First-principles data

| formula | space group | method | remark | E_form [eV/atom] |
|---|---|---|---|---|
| Cd2Pb3S4Se | R3m | GGA-PBE | - | -0.51 |
| AlHf4N3 | P6_3/mmc | PET-OMat-S (machine-learned potential) | - | -1.47 |
| Sn2Pt3Se10 | P-3m1 | PET-OMat-S (machine-learned potential) | doubtful: it includes the strain energy of another functional's geometry | -0.35 |
| 1T-niobium diselenide | P-3m1 | PET-OMat-S (machine-learned potential) | doubtful: it includes the strain energy of another functional's geometry | -0.79 |
| CoPb2F6 | Cmce | PBE+U | - | -2.54 |
| TiSi3O8 | R3m | GGA-PBEsol | - | -2.90 |
| GaInO3 | R32 | GGA-PBE | - | -1.65 |
| SiMo | Pm-3m | r2SCAN meta-GGA | doubtful: it includes the strain energy of another functional's geometry | -0.04 |
| TiZr2HfN4 | C2/m | vdW-DF-cx | doubtful: it includes the strain energy of another functional's geometry | -2.16 |
| Cd6S4SeTe | P3m1 | r2SCAN meta-GGA | doubtful: it includes the strain energy of another functional's geometry | -0.71 |
| NiBe12 | I4/mmm | PET-OMat-S (machine-learned potential) | - | -0.04 |
| GaRbOSe | Pmm2 | GGA-PBEsol | - | -1.11 |